First-principles data

WC gives gallium aluminum nitride (GaAlN₂) [No. 123] ((001) biaxial strain, ε = +0.8%) (remark: doubtful) an average in-plane stress (σxx + σyy)/2 (tensile > 0) of 3.121 GPa.

DFT-LDA predicts that zinc tungsten oxide (Zn₄WO₇) [No. 216] ((111) biaxial strain, ε = +2%) has an average in-plane stress (σxx + σyy)/2 (tensile > 0) of 4.984 GPa.

MS2 gives Ge1 Sn2 Te3 [No. 164] ((0001) biaxial strain, ε = +1%) an average in-plane stress (σxx + σyy)/2 (tensile > 0) of 0.497 GPa.

PW91 gives 4H-Ge [P63/mmc] (+2% biaxial strain in the (0001) plane) an average in-plane stress (σxx + σyy)/2 (tensile > 0) of 2.560 GPa.

GGA-PBEsol gives lanthanum rhenium silicide (LaRe₃Si₂) [No. 191] ((0001) biaxial strain, ε = +3%) an average in-plane stress (σxx + σyy)/2 (tensile > 0) of 8.790 GPa.

rev-vdW-DF2 predicts that Mo4 Se1 Te7 [No. 6] ((001) biaxial strain, ε = +3%) has an average in-plane stress (σxx + σyy)/2 (tensile > 0) of 4.223 GPa.

GGA-PBEsol predicts that tungsten sulfide (WS₃) [No. 221] ((001) biaxial strain, ε = +4.5%) has an average in-plane stress (σxx + σyy)/2 (tensile > 0) of 8.721 GPa.

GGA-PBEsol gives FeCoAs2 [Pmn21] (+2.4% biaxial strain in the (001) plane) an average in-plane stress (σxx + σyy)/2 (tensile > 0) of 7.599 GPa.

GGA-PBEsol predicts that barium strontium hafnium oxide (BaSrHf₂O₆) [No. 123] ((100) biaxial strain, ε = +2%) has an average in-plane stress (σxx + σyy)/2 (tensile > 0) of 7.208 GPa.

GGA-PBEsol predicts that CuS [P42/mmc] (+2% biaxial strain in the (001) plane) (remark: doubtful) has an average in-plane stress (σxx + σyy)/2 (tensile > 0) of 2.078 GPa.

r2SCAN meta-GGA gives YNbO4 [P21/c] (+2.4% biaxial strain in the (001) plane) an average in-plane stress (σxx + σyy)/2 (tensile > 0) of 6.495 GPa.

GGA-PBE predicts that calcite-type GaBO₃ ((0001) biaxial strain, ε = -1.5%) has an average in-plane stress (σxx + σyy)/2 (tensile > 0) of -7.347 GPa.

GGA-PBEsol gives Ge7Si5 [Cm] (-3.6% biaxial strain in the (001) plane) an average in-plane stress (σxx + σyy)/2 (tensile > 0) of -6.438 GPa.

GGA-PBE gives Mn3Co2O5 [R-3m] (-2.25% biaxial strain in the (11-20) plane) (remark: doubtful) an average in-plane stress (σxx + σyy)/2 (tensile > 0) of -2.095 GPa.

GGA-PBE gives intermetallic NiCu₂Al [No. 10] ((001) biaxial strain, ε = +0.5%) (remark: doubtful) an average in-plane stress (σxx + σyy)/2 (tensile > 0) of 1.602 GPa.

GGA-PBE predicts that brookite TiO2 [Pbca] (-4.5% biaxial strain in the (001) plane) has an average in-plane stress (σxx + σyy)/2 (tensile > 0) of -14.39 GPa.

GGA-PBE predicts that AuCu9Ga2 [P3m1] (+1.6% biaxial strain in the (0001) plane, other dimensions held) has an average in-plane stress (σxx + σyy)/2 (tensile > 0) of 3.828 GPa.

GGA-PBE gives CuO [P42/mmc] (+1.5% biaxial strain in the (001) plane) (remark: doubtful) an average in-plane stress (σxx + σyy)/2 (tensile > 0) of 2.513 GPa.

GGA-PBEsol predicts that CuPt-ordered In₂SbAs (+2.4% (0001) biaxial strain, out-of-plane dimension fixed) has an average in-plane stress (σxx + σyy)/2 (tensile > 0) of 2.438 GPa.

DFT-LDA gives vanadium molybdenum oxide (VMoO₅) [No. 85] ((001) biaxial strain, ε = -2.4%) (remark: doubtful: it relaxed to a cell whose proportions differ from the given one's by over 8%) an average in-plane stress (σxx + σyy)/2 (tensile > 0) of -1.483 GPa.

DFT-LDA predicts that magnesium zinc fluoride (MgZnF₄) [No. 65] (-2.25% (001) biaxial strain, out-of-plane dimension fixed) (remark: doubtful) has an average in-plane stress (σxx + σyy)/2 (tensile > 0) of -6.789 GPa.

GGA-PBEsol gives indium gallium oxide (In₃GaO₆) [No. 146] ((0001) biaxial strain, ε = +2%) an average in-plane stress (σxx + σyy)/2 (tensile > 0) of 6.584 GPa.

r2SCAN meta-GGA predicts that Ge1 O8 Ti1 Zr2 [No. 8] ((010) biaxial strain, ε = -3.6%) has an average in-plane stress (σxx + σyy)/2 (tensile > 0) of -14.12 GPa.

GGA-PBE gives scandium tantalum oxide (ScTaO₄) [No. 14] (-3.6% (001) biaxial strain, out-of-plane dimension fixed) an average in-plane stress (σxx + σyy)/2 (tensile > 0) of -16.53 GPa.

r2SCAN+D3(BJ) predicts that SnF2Br2 [Cmmm] (+2.4% biaxial strain in the (010) plane) has an average in-plane stress (σxx + σyy)/2 (tensile > 0) of 2.632 GPa.

GGA-PBE gives scandium indium nitride (Sc₄InN₅) [No. 12] ((001) biaxial strain, ε = +1.6%) an average in-plane stress (σxx + σyy)/2 (tensile > 0) of 5.760 GPa.

GGA-PBEsol gives fluorite-type Al₂Cu [No. 225] ((001) biaxial strain, ε = -3%) (remark: doubtful) an average in-plane stress (σxx + σyy)/2 (tensile > 0) of -5.939 GPa.

vdW-DF-C09 gives intermetallic Co₂Ag₂In₃Al₃ [No. 6] ((001) biaxial strain, ε = -3%) an average in-plane stress (σxx + σyy)/2 (tensile > 0) of -4.137 GPa.

r2SCAN meta-GGA predicts that O2 Si1 [No. 180] ((101̄0) biaxial strain, ε = +2.4%) has an average in-plane stress (σxx + σyy)/2 (tensile > 0) of 5.318 GPa.

GGA-PBEsol predicts that Cl1 N1 Pt2 [No. 115] ((001) biaxial strain, ε = -1.6%) has an average in-plane stress (σxx + σyy)/2 (tensile > 0) of -2.640 GPa.

GGA-PBEsol gives As1 Ga3 Sb2 [No. 119] ((001) biaxial strain, ε = +3%) an average in-plane stress (σxx + σyy)/2 (tensile > 0) of 2.406 GPa.

GGA-PBEsol gives β-CuSe ((001) biaxial strain, ε = -0.8%) (remark: doubtful) an average in-plane stress (σxx + σyy)/2 (tensile > 0) of -1.813 GPa.